Simulation summary

1. amorphous HfO₂ film surface with an areal OH density of 6.7/nm², reaction O-H* + InCp → O-In* + CpH (InCp = (cyclopentadienyl)indium), 1.19 nm² supercell: HSE06-D3(BJ)//r2SCAN+rVV10 (remark: not checked against measurements; one patch of a glass that a learned potential made) reaction energy from the separated reactants to the adsorbed products -0.69 eV, reaction energy from the separated reactants to the separated products -0.17 eV, desorption energy E_des of the gas-phase product 0.52 eV